DFT results

NiPd2S3 (No. 131), temperature: 300 by Boltzmann equation in PET-MAD, on a structure that the potential relaxed and DFT didn't → κC/(κP + κC) at 300 K (phonon BTE, ML potential) 1.00 %, relative contribution of four-phonon processes to the scattering of heat-carrying modes at 300 K, from the Boltzmann transport equation with a machine-learned potential 6.4 %, Λ at κ_cum/κL = 0.5 (MLP-based phonon BTE, 300 K) 75.8 nm, κph(300 K) along a from Boltzmann transport with a machine-learned force field 26.82 W/m·K, lattice thermal conductivity along the b axis at 300 K from the Boltzmann transport equation with a machine-learning potential 26.82 W/m·K, MLIP-based BTE lattice thermal conductivity along c at 300 K 9.77 W/m·K
NiO5Te2 (No. 60), temperature: 300 by Boltzmann equation in PET-OMat, on a structure that the potential relaxed and DFT didn't → κC/(κP + κC) at 300 K (phonon BTE, ML potential) 15.77 %, relative contribution of four-phonon processes to the scattering of heat-carrying modes at 300 K, from the Boltzmann transport equation with a machine-learned potential 6.5 %, Λ at κ_cum/κL = 0.5 (MLP-based phonon BTE, 300 K) 27.1 nm, κph(300 K) along a from Boltzmann transport with a machine-learned force field 2.62 W/m·K, lattice thermal conductivity along the b axis at 300 K from the Boltzmann transport equation with a machine-learning potential 2.14 W/m·K, MLIP-based BTE lattice thermal conductivity along c at 300 K 2.08 W/m·K
As4Hg (No. 19), temperature: 300 by Boltzmann equation in PET-MAD, on a structure that the potential relaxed and DFT didn't → κC/(κP + κC) at 300 K (phonon BTE, ML potential) 9.61 %, relative contribution of four-phonon processes to the scattering of heat-carrying modes at 300 K, from the Boltzmann transport equation with a machine-learned potential 15.3 %, Λ at κ_cum/κL = 0.5 (MLP-based phonon BTE, 300 K) 33.9 nm, κph(300 K) along a from Boltzmann transport with a machine-learned force field 0.71 W/m·K, lattice thermal conductivity along the b axis at 300 K from the Boltzmann transport equation with a machine-learning potential 0.73 W/m·K, MLIP-based BTE lattice thermal conductivity along c at 300 K 0.55 W/m·K
CuP2YZn (No. 156), temperature: 300 by Boltzmann equation in PET-MAD, on a structure that the potential relaxed and DFT didn't → κC/(κP + κC) at 300 K (phonon BTE, ML potential) 1.84 %, relative contribution of four-phonon processes to the scattering of heat-carrying modes at 300 K, from the Boltzmann transport equation with a machine-learned potential 24.5 %, Λ at κ_cum/κL = 0.5 (MLP-based phonon BTE, 300 K) 39.5 nm, κph(300 K) along a from Boltzmann transport with a machine-learned force field 5.96 W/m·K, lattice thermal conductivity along the b axis at 300 K from the Boltzmann transport equation with a machine-learning potential 5.96 W/m·K, MLIP-based BTE lattice thermal conductivity along c at 300 K 3.33 W/m·K
Cd2O8Sn3 (No. 186), temperature: 300 by Boltzmann equation in PET-MAD, on a structure that the potential relaxed and DFT didn't → κC/(κP + κC) at 300 K (phonon BTE, ML potential) 5.38 %, relative contribution of four-phonon processes to the scattering of heat-carrying modes at 300 K, from the Boltzmann transport equation with a machine-learned potential 4.4 %, Λ at κ_cum/κL = 0.5 (MLP-based phonon BTE, 300 K) 64.0 nm, κph(300 K) along a from Boltzmann transport with a machine-learned force field 7.11 W/m·K, lattice thermal conductivity along the b axis at 300 K from the Boltzmann transport equation with a machine-learning potential 7.11 W/m·K, MLIP-based BTE lattice thermal conductivity along c at 300 K 3.83 W/m·K
BrMoS (No. 216), temperature: 300 by Boltzmann equation in PET-MAD, on a structure that the potential relaxed and DFT didn't → κC/(κP + κC) at 300 K (phonon BTE, ML potential) 2.98 %, relative contribution of four-phonon processes to the scattering of heat-carrying modes at 300 K, from the Boltzmann transport equation with a machine-learned potential 4.3 %, Λ at κ_cum/κL = 0.5 (MLP-based phonon BTE, 300 K) 39.5 nm, κph(300 K) along a from Boltzmann transport with a machine-learned force field 4.14 W/m·K, lattice thermal conductivity along the b axis at 300 K from the Boltzmann transport equation with a machine-learning potential 4.14 W/m·K, MLIP-based BTE lattice thermal conductivity along c at 300 K 4.14 W/m·K
Ga2N4ZnZr (No. 156), temperature: 300 by Boltzmann equation in PET-MAD, on a structure that the potential relaxed and DFT didn't → κC/(κP + κC) at 300 K (phonon BTE, ML potential) 0.95 %, relative contribution of four-phonon processes to the scattering of heat-carrying modes at 300 K, from the Boltzmann transport equation with a machine-learned potential 6.4 %, Λ at κ_cum/κL = 0.5 (MLP-based phonon BTE, 300 K) 43.8 nm, κph(300 K) along a from Boltzmann transport with a machine-learned force field 24.73 W/m·K, lattice thermal conductivity along the b axis at 300 K from the Boltzmann transport equation with a machine-learning potential 24.73 W/m·K, MLIP-based BTE lattice thermal conductivity along c at 300 K 12.65 W/m·K
K2MgGeS4 (I-42m), temperature: 300 by Boltzmann equation in PET-MAD, on a structure that the potential relaxed and DFT didn't → κC/(κP + κC) at 300 K (phonon BTE, ML potential) 8.06 %, relative contribution of four-phonon processes to the scattering of heat-carrying modes at 300 K, from the Boltzmann transport equation with a machine-learned potential 16.3 %, Λ at κ_cum/κL = 0.5 (MLP-based phonon BTE, 300 K) 7.4 nm, κph(300 K) along a from Boltzmann transport with a machine-learned force field 1.25 W/m·K, lattice thermal conductivity along the b axis at 300 K from the Boltzmann transport equation with a machine-learning potential 1.25 W/m·K, MLIP-based BTE lattice thermal conductivity along c at 300 K 3.33 W/m·K
CdNaSb (No. 186), temperature: 300 by Boltzmann equation in PET-MAD, on a structure that the potential relaxed and DFT didn't → κC/(κP + κC) at 300 K (phonon BTE, ML potential) 7.10 %, relative contribution of four-phonon processes to the scattering of heat-carrying modes at 300 K, from the Boltzmann transport equation with a machine-learned potential 8.4 %, Λ at κ_cum/κL = 0.5 (MLP-based phonon BTE, 300 K) 16.5 nm, κph(300 K) along a from Boltzmann transport with a machine-learned force field 1.61 W/m·K, lattice thermal conductivity along the b axis at 300 K from the Boltzmann transport equation with a machine-learning potential 1.61 W/m·K, MLIP-based BTE lattice thermal conductivity along c at 300 K 1.78 W/m·K
lanthanum orthoarsenate (LaAsO4) (No. 141), temperature: 300 by Boltzmann equation in PET-MAD, on a structure that the potential relaxed and DFT didn't → κC/(κP + κC) at 300 K (phonon BTE, ML potential) 3.66 %, relative contribution of four-phonon processes to the scattering of heat-carrying modes at 300 K, from the Boltzmann transport equation with a machine-learned potential 6.4 %, Λ at κ_cum/κL = 0.5 (MLP-based phonon BTE, 300 K) 31.0 nm, κph(300 K) along a from Boltzmann transport with a machine-learned force field 7.24 W/m·K, lattice thermal conductivity along the b axis at 300 K from the Boltzmann transport equation with a machine-learning potential 7.24 W/m·K, MLIP-based BTE lattice thermal conductivity along c at 300 K 12.26 W/m·K
aluminum orthoarsenate (AlAsO4) (No. 109), temperature: 300 by Boltzmann equation in PET-MAD, on a structure that the potential relaxed and DFT didn't → κC/(κP + κC) at 300 K (phonon BTE, ML potential) 2.25 %, relative contribution of four-phonon processes to the scattering of heat-carrying modes at 300 K, from the Boltzmann transport equation with a machine-learned potential 2.2 %, Λ at κ_cum/κL = 0.5 (MLP-based phonon BTE, 300 K) 63.6 nm, κph(300 K) along a from Boltzmann transport with a machine-learned force field 23.98 W/m·K, lattice thermal conductivity along the b axis at 300 K from the Boltzmann transport equation with a machine-learning potential 23.98 W/m·K, MLIP-based BTE lattice thermal conductivity along c at 300 K 30.91 W/m·K
silicon monoarsenide (SiAs) (No. 194), temperature: 300 by Boltzmann equation in PET-MAD, on a structure that the potential relaxed and DFT didn't → κC/(κP + κC) at 300 K (phonon BTE, ML potential) 0.02 %, relative contribution of four-phonon processes to the scattering of heat-carrying modes at 300 K, from the Boltzmann transport equation with a machine-learned potential 13.2 %, Λ at κ_cum/κL = 0.5 (MLP-based phonon BTE, 300 K) 339.1 nm, κph(300 K) along a from Boltzmann transport with a machine-learned force field 135.72 W/m·K, lattice thermal conductivity along the b axis at 300 K from the Boltzmann transport equation with a machine-learning potential 135.72 W/m·K, MLIP-based BTE lattice thermal conductivity along c at 300 K 7.85 W/m·K
Cs2BaSnTe4 (P21/c), temperature: 300 by Boltzmann equation in PET-MAD, on a structure that the potential relaxed and DFT didn't → κC/(κP + κC) at 300 K (phonon BTE, ML potential) 40.00 %, relative contribution of four-phonon processes to the scattering of heat-carrying modes at 300 K, from the Boltzmann transport equation with a machine-learned potential 11.9 %, Λ at κ_cum/κL = 0.5 (MLP-based phonon BTE, 300 K) 8.1 nm, κph(300 K) along a from Boltzmann transport with a machine-learned force field 0.28 W/m·K, lattice thermal conductivity along the b axis at 300 K from the Boltzmann transport equation with a machine-learning potential 0.26 W/m·K, MLIP-based BTE lattice thermal conductivity along c at 300 K 0.27 W/m·K
scandium orthoaluminate (ScAlO3) (No. 62), temperature: 300 by Boltzmann equation in PET-MAD, on a structure that the potential relaxed and DFT didn't → κC/(κP + κC) at 300 K (phonon BTE, ML potential) 5.88 %, relative contribution of four-phonon processes to the scattering of heat-carrying modes at 300 K, from the Boltzmann transport equation with a machine-learned potential 5.2 %, Λ at κ_cum/κL = 0.5 (MLP-based phonon BTE, 300 K) 36.9 nm, κph(300 K) along a from Boltzmann transport with a machine-learned force field 11.40 W/m·K, lattice thermal conductivity along the b axis at 300 K from the Boltzmann transport equation with a machine-learning potential 11.21 W/m·K, MLIP-based BTE lattice thermal conductivity along c at 300 K 12.93 W/m·K
Mg4ZnBeN4 (P4/mmm), temperature: 300, grain: 20 by Boltzmann equation in PET-MAD, on a structure that the potential relaxed and DFT didn't → κC/(κP + κC) at 300 K (phonon BTE, ML potential) 0.82 %, relative contribution of four-phonon processes to the scattering of heat-carrying modes at 300 K, from the Boltzmann transport equation with a machine-learned potential 4.8 %, Λ at κ_cum/κL = 0.5 (MLP-based phonon BTE, 300 K) 100.1 nm, κph(300 K) along a from Boltzmann transport with a machine-learned force field 38.62 W/m·K, lattice thermal conductivity along the b axis at 300 K from the Boltzmann transport equation with a machine-learning potential 38.62 W/m·K, MLIP-based BTE lattice thermal conductivity along c at 300 K 26.13 W/m·K
B2O6VY (No. 148), temperature: 300, grain: 50 by Boltzmann equation in PET-OMat, on a structure that the potential relaxed and DFT didn't → κC/(κP + κC) at 300 K (phonon BTE, ML potential) 4.84 %, relative contribution of four-phonon processes to the scattering of heat-carrying modes at 300 K, from the Boltzmann transport equation with a machine-learned potential 4.7 %, Λ at κ_cum/κL = 0.5 (MLP-based phonon BTE, 300 K) 30.7 nm, κph(300 K) along a from Boltzmann transport with a machine-learned force field 8.15 W/m·K, lattice thermal conductivity along the b axis at 300 K from the Boltzmann transport equation with a machine-learning potential 8.15 W/m·K, MLIP-based BTE lattice thermal conductivity along c at 300 K 8.11 W/m·K